At the MS0 level, Ge_Ru (q = 0) in tetragonal Ca2RuNiGe2 (space group P-4m2, No. 115) (24-atom cell, from the pure elements) (remark: doubtful: it includes the strain energy of another functional's geometry) shows a ΔEf of 0.67 eV.

According to r²SCAN, V_Co (q = 0) in tetragonal CoPt6Ni5 (space group P4/mmm, No. 123) (48-atom cell) (remark: doubtful) has a total spin magnetic moment of the cell of 33.61 Bohr magnetons.